r²SCAN+rVV10 gives ZnEt2 adsorbed on fluorinated rutile TiO2(110), with 5.2 terminal F and 5.2 bridging F per nm² (coverage 0.87 per nm², intact) (remark: the program warned about an electronic state; the gap nearly closes, so it's sensitive to the cell and method; the surface is metastable, as it has a lower form; at best metastable, as a reacted form is lower in r2SCAN+rVV10) a minimum Zn-F distance between adsorbate Zn and surface F of 2.02 Å, a largest Zn-C bond length change upon adsorption of 0.099 Å and a largest C-C bond length change upon adsorption of -0.029 Å.
ωB97M-V/SMD//B3LYP-D4 with 12 explicit outer waters predicts that the aqueous-phase ligand exchange equilibrium [Ir(NH3)5(H2O)]³⁺ + NH3 ⇄ [Ir(NH3)6]³⁺ + H2O (remark: this method missed its lab check; the method's mean absolute error on like measurements is 1.8 log units) has a decadic logarithm of the complexation constant at 25 °C of 7.6 and a standard reaction free energy ΔG° at 25 °C of -43.1 kJ/mol.
HSE06 ΔSCF on r²SCAN+rVV10 geometries predicts that an F atom (in F4H2NW; bonded to W; accepting an H bond from N; one of 3 alike) of the adsorbed product of the step N-WF5* + NH3 → N-WF4(NH2)* + HF (earlier: WF6 binds at N-H and loses F as HF) on β-Si3N4(0001) with 6.0 NH2 and 6.0 NH per nm² (coverage 0.67 per nm²) (remark: not checked against measurements; the product may have lower forms) has a F 1s binding energy minus that of F bonded to W in gaseous WF6 of -5.31 eV.
r²SCAN with semicore states gives an In atom (bonded to 6 O at 2.05 to 2.45 Å) in amorphous In-Ga-Zn-O (In:Ga:Zn = 3:1:1) (defect-free, melt-quenched sample 2) (remark: such values missed their lab check, which had only other elements; a learned potential made the glass) a QCC C_Q for In-115 of 285 MHz.
PBE0-D4//rev-vdW-DF2 gives solid Zr(C11H23N2)(C5Me5)(Me)2 (C11H23N2 has SMILES CCN=C([N-]C(C)(C)C)C(C)(C)C) (molecular crystal, space group P21/c, 4 formula units per primitive cell, an ordered model of a disordered crystal) (remark: the same calculation in rev-vdW-DF2 missed its lab check on differences between like compounds) a magnitude of the static lattice energy (vibrations neglected) of 107.7 kJ/mol, a sublimation enthalpy at 298 K from the static energy with a −2RT correction of 102.8 kJ/mol and a DFT-D4 dispersion term in the electronic sublimation energy of 125.3 kJ/mol.
RPBE//rev-vdW-DF2 gives the surface reaction SiCH3* + H* → CH4* + Si* on the Si-terminated Mo3Si(110) surface a ΔE‡ from the separately adsorbed reactants of 1.83 eV.
r²SCAN-D4//ωB97X-D3(BJ) predicts that gaseous IrF2(NH2)⁺ (doublet, cation of: amidodifluoroiridium) has an electronic energy of the S = 3/2 state relative to the S = 1/2 state of 0.60 eV.
binary-encounter-Bethe (BEB) theory on Hartree-Fock orbitals with an ωB97M-V threshold gives gaseous IBr (name: iodine monobromide) (remark: not checked against measurements) a total ionisation cross section σ_ion for 70 eV electrons of 9.21 Å², a total ionisation cross section σ_ion for 100 eV electrons of 8.46 Å², a total ionisation cross section σ_ion for 200 eV electrons of 6.18 Å², a total ionisation cross section σ_ion for 500 eV electrons of 3.40 Å² and a total ionisation cross section σ_ion for 1000 eV electrons of 2.00 Å².